crystal, space group, case, method, remark, result
Zn3PCl3, Pm, -, RS-DDH, -, "calculated direct gap Eg,dir 3.452 eV"
Ba3Y intermetallic, Fm-3m, -, DFT-PBEsol, -, bulk resistivity at room temperature 63.5 μΩ cm
LaYTa2O8, P2, -, DFT (LDA), doubtful: it includes the strain energy of another functional's geometry, ΔEf -3.63 eV per atom
MnNi2Zn4 intermetallic, R-3m, -, DFT-PBEsol, -, magnetic moment per atom 0.51 μB per atom
Ba2InO3Br, P4/nmm, -2% (001) biaxial strain, DFT-HSE06, -, calculated E_gap 3.36 eV
M'-LuTaO4, P2/c, -, DFT-r2SCAN, -, closest interatomic contact involving tantalum 1.874 Å
Y2SnSe4 (yttrium tin selenide), C2/m, -, MACE-MPA-0 (machine-learned potential), -, lowest optical-branch frequency at the BZ center (negative for an imaginary mode) 30.57 1/cm
YTlGeI6, P312, -, DFT-HSE06, -, "calculated direct gap Eg,dir 3.590 eV"